{"compound": "NbCo2", "space_group": "Fd-3m, #227", "method": "DFT-PBE", "electronic density of states at the Fermi level N(EF) [states/eV per atom]": 1.491}
{"compound": "CuCo2Ni3", "space_group": "C2/m, #12", "method": "DFT-PBE", "electronic density of states at the Fermi level N(EF) [states/eV per atom]": 0.805, "spin polarization near the Fermi level [%]": -61.94, "max. atomic spin moment ms [Bohr magnetons]": 1.666}
{"compound": "CuSbS2", "space_group": "C2/m", "method": "DFT-PBEsol", "electronic density of states at the Fermi level N(EF) [states/eV per atom]": 0.142}
{"compound": "RhAl", "space_group": "P-6m2, #187", "method": "AM05", "electronic density of states at the Fermi level N(EF) [states/eV per atom]": 0.719, "avg. Fermi velocity vF [10⁵ m/s]": 5.011}
{"compound": "In2O", "space_group": "Pn-3m, #224", "method": "r2SCAN+D3(BJ)", "electronic density of states at the Fermi level N(EF) [states/eV per atom]": 0.396}
{"compound": "RuSi2", "space_group": "Fm-3m, #225", "method": "revPBE", "electronic density of states at the Fermi level N(EF) [states/eV per atom]": 0.935}
{"compound": "SnReS2Se2", "space_group": "P3m1, #156", "method": "DFT (LDA)", "electronic density of states at the Fermi level N(EF) [states/eV per atom]": 0.512}
{"compound": "Bi2RuFeO6", "space_group": "R3", "method": "TPSS", "electronic density of states at the Fermi level N(EF) [states/eV per atom]": 0.486, "spin polarization near the Fermi level [%]": 66.21, "max. atomic spin moment ms [Bohr magnetons]": 3.736}